Simulation summary

tetragonal CuAl₂ [I4/mcm], Ni randomly substituted for Cu, 74% of Cu sites, equivalent to 24.8 per 100 total lattice sites, no thermal vibrations, isotropic average
functional: PBEsol + Kubo-Greenwood
remark: the extrapolation to zero broadening is over 20% unsure; may be somewhat high, as the method gives the perfect crystal a resistivity too
residual resistivity: 4.6 μΩ cm
residual resistivity per defect concentration: 0.19 μΩ cm per % of sites

Ru [P63/mmc], randomly placed Ag atoms on Ru sites, 3.1 per 100 lattice sites, atoms at rest, averaged over directions
functional: r2SCAN + Kubo-Greenwood on PBEsol geometries
residual resistivity: 12.2 μΩ cm
residual resistivity per defect concentration: 3.9 μΩ cm per % of sites

cubic RuAl [Pm-3m], Hf randomly substituted for Al, 6% of Al sites, equivalent to 2.8 per 100 total lattice sites, no thermal vibrations, isotropic average
functional: LDA + Kubo-Greenwood on PBEsol geometries
residual resistivity: 11.1 μΩ cm
residual resistivity per defect concentration: 3.9 μΩ cm per % of sites

cubic Al₃Sc [Pm-3m], Cl randomly substituted for Al, 8% of Al sites, equivalent to 5.8 per 100 total lattice sites, no thermal vibrations, isotropic average
functional: LDA + Kubo-Greenwood on PBEsol geometries
remark: many defects may have changed form on relaxing
residual resistivity: 98.9 μΩ cm
residual resistivity per defect concentration: 17 μΩ cm per % of sites